Calculated properties

Formula & System & Functional & Remark & Result \\
\hline
clean AlN(10-10) surface & ordered monolayer of the sulfonic acid C6H6O3S (R-SO3H → RSO3* + H*, R = phenyl, H* on a surface anion) & BEEF-vdW on rev-vdW-DF2 geometries & not checked against measurements; a small difference, which magnifies errors & energy change per molecule added on taking the packing density from 2.59 to 3.24 per nm² (negative if energy is released) -4.8 eV; energy change per molecule added on taking the packing density from 3.24 to 4.32 per nm² (negative if energy is released) -2.7 eV \\
H2 adsorbed on Al-terminated Al3Ti(110) precovered with 11.4 Cl per nm² & 1.4 nm² cell & r2SCAN+rVV10//rev-vdW-DF2 & the layer has a lower arrangement that the search missed; may include a further rebuilding of the surface; a rough estimate, and no saddle & ΔE$_{pen}$ of the molecule through the layer, relative to the free gas-phase molecule 1.18 eV \\